We ran ωB97M-V/SMD//B3LYP-D4 on the TS1 structure for attack of H₃PO₄ on Sn(OH)₃-OSn(OH)₃ (a molecular model of SnO₂) leading to Sn–O cleavage in water (3 further explicit waters, etchant at 1 mol/L, a path on which the metal first binds the new group; at this point: Sn-O forms and H transfer) and found that its Sn-O Wiberg bond order (bond to the leaving group) is 0.34, its intrinsic atomic orbital charge on the central Sn is 1.97 e, its intrinsic atomic orbital charge on the leaving O is -0.84 e and its Sn-O Wiberg bond order (forming bond) is 0.06.
When the first transition state in the aqueous cleavage of the Sn-O bond of Sn(CH3)(OH)2-OSn(OH)2CH3 (a cluster model of a tin-oxo resist) by F⁻ (3 further explicit waters, etchant at 1 mol/L, a path on which the metal first binds the new group; at this point: Sn-F forms) is calculated with ωB97M-V/SMD//B3LYP-D4, the Sn-O Wiberg bond order (bond to the leaving group) is 0.55, the intrinsic atomic orbital charge on the central Sn is 1.85 e, the intrinsic atomic orbital charge on the leaving O is -0.87 e and the Sn-F Wiberg bond order (forming bond) is 0.07.
We ran ωB97M-V/SMD//B3LYP-D4 on the first transition state in the aqueous cleavage of the Sn-O bond of Sn(OH)3-OSi(OH)3 (a cluster model of a silicate of Sn) by H2O2 (keeping its O-O bond) (3 further explicit waters, etchant at 1 mol/L, a path on which the metal first binds the new group; at this point: Sn-O forms) and found that its Sn-O Wiberg bond order (bond to the leaving group) is 0.54, its intrinsic atomic orbital charge on the central Sn is 1.98 e, its intrinsic atomic orbital charge on the leaving O is -1.04 e and its Sn-O Wiberg bond order (forming bond) is 0.05.
When the first intermediate in the aqueous cleavage of the Sn-O bond of Sn(OH)3-OGa(OH)2(H2O) (a cluster model of an oxide of In, Ga, Zn or Sn, such as IGZO or ITO) by oxalic acid (3 further explicit waters, etchant at 1 mol/L, a path on which the metal first binds the new group; at this point: with the bond whole and a new group other than water on the metal) is calculated with ωB97M-V/SMD//B3LYP-D4, the Sn-O Wiberg bond order (bond to the leaving group) is 0.42, the intrinsic atomic orbital charge on the central Sn is 1.97 e and the intrinsic atomic orbital charge on the leaving O is -0.84 e.
We ran ωB97M-V/SMD//B3LYP-D4 on the first transition state in the aqueous cleavage of the Sn-O bond of Sn(OH)3-OSi(OH)3 (a cluster model of a silicate of Sn) by F⁻ (3 further explicit waters, etchant at 1 mol/L, a path on which the metal first binds the new group; at this point: Sn-F forms) and found that its Sn-O Wiberg bond order (bond to the leaving group) is 0.60, its intrinsic atomic orbital charge on the central Sn is 1.97 e, its intrinsic atomic orbital charge on the leaving O is -1.04 e and its Sn-F Wiberg bond order (forming bond) is 0.06.
When the SnO₂ cluster model Sn(OH)₂F-OSn(OH)₃ in the intermediate state of its Sn–O bond-breaking reaction with HF in water (3 further explicit waters, etchant at 1 mol/L, a path on which the metal first binds the new group; at this point: with the bond whole and a new group other than water on the metal) is calculated with ωB97M-V/SMD//B3LYP-D4, the Sn-O Wiberg bond order (bond to the leaving group) is 0.46, the intrinsic atomic orbital charge on the central Sn is 2.06 e and the intrinsic atomic orbital charge on the leaving O is -0.85 e.
When the third transition state in the aqueous cleavage of the Sn-O bond of Sn(OH)3-OGa(OH)2(H2O) (a cluster model of an oxide of In, Ga, Zn or Sn, such as IGZO or ITO) by HF with H3O⁺ (3 further explicit waters, etchant at 1 mol/L, its parts already together, a path on which the metal first binds the new group; at this point: Sn-O breaks) is calculated with ωB97M-V/SMD//B3LYP-D4, the Sn-O Wiberg bond order (bond to the leaving group) is 0.03, the intrinsic atomic orbital charge on the central Sn is 2.04 e and the intrinsic atomic orbital charge on the leaving O is -0.72 e.
When the first transition state in the aqueous cleavage of the Sn-O bond of Sn(OH)3-OIn(OH)2(H2O) (a cluster model of an oxide of In, Ga, Zn or Sn, such as IGZO or ITO) by oxalic acid (3 further explicit waters, etchant at 1 mol/L, a path on which the metal first binds the new group; at this point: Sn-O forms) is calculated with ωB97M-V/SMD//B3LYP-D4 (remark: the vibrations don't confirm a saddle), the Sn-O Wiberg bond order (bond to the leaving group) is 0.48, the intrinsic atomic orbital charge on the central Sn is 1.99 e and the intrinsic atomic orbital charge on the leaving O is -0.86 e.
We ran ωB97M-V/SMD//B3LYP-D4 on the second reaction intermediate (IM2) in the aqueous-phase Sn–O scission of the SnO₂ model cluster Sn(OH)₃-OSn(OH)₃ by HF (no further explicit waters, etchant at 1 mol/L, a path on which the metal first binds the new group; at this point: with the bond whole and a new group other than water on the metal) and found that its Sn-O Wiberg bond order (bond to the leaving group) is 0.33, its intrinsic atomic orbital charge on the central Sn is 2.04 e, its intrinsic atomic orbital charge on the leaving O is -0.85 e and its Sn-F Wiberg bond order (new bond) is 0.48.